compound	symmetry	case	theory	result
Sc6CrTe2	P-62m	Te-site S, 1 out of 6	r²SCAN+SOC	density of states within about 0.4 eV of the Fermi level 0.733 states/eV per atom
Lu2ScAlO6	R3	neutral Lu monovacancy (site 1 of 2), periodic cell with 40 atoms	DFT-LDA	net spin moment of the cell 3 μB; largest spin moment on one atom 0.257 μB